Computed values

## palladium(II) oxychloride (Pd₂OCl₂) (I4₁/amd, no. 141)
r²SCAN+rVV10 results
calculated band gap: 1.1 eV

## zirconia (ZrO₂) (P4̄3m, no. 215)
HSE06 hybrid DFT results
calculated band gap: 5.8 eV
experimental value: ZrO2 (phase not stated): band gap 5.8 eV (gate oxide)